Simulation summary

## fully passivated Si(100)-2×1 with one OH on each dimer atom along one side of the row and one H on each along the other, band of the symmetric Mo-O stretch of O bonded to Mo (one mode per cell) at the reacting site after the step O-H* + MoO2Cl2 → O-MoO2Cl* + HCl, cell covering 1.2 square nanometres
rev-vdW-DF2 results
remark: the product may have lower forms
⟨d⟩ of the stretching bonds: 1.701 Å

## hydroxylated α-cristobalite SiO2(101) (single silanols, 4.9 OH/nm²), band of the antisymmetric C-H stretch of CH2 bonded to C and Si (mixed with the antisymmetric C-H stretch of CH2 bonded to two C; one mode per cell) at the reacting site after the step O-H* + Si(nPr)(OMe)3 → O-Si(nPr)(OMe)2* + MeOH, cell covering 1.6 square nanometres
rev-vdW-DF2 results
remark: the product may have lower forms
⟨d⟩ of the stretching bonds: 1.107 Å

## β-Si3N4(0001) with 6.0 NH2 and 6.0 NH per nm², band of the symmetric N-H stretch of weakly hydrogen-bonded NH2 bonded to Si (one mode per cell) at the reacting site after the step N-H* + SiMe3Cl → N-SiMe2Cl* + CH4, 1.5 nm² cell
rev-vdW-DF2 results
remark: the product may have lower forms
⟨d⟩ of the stretching bonds: 1.022 Å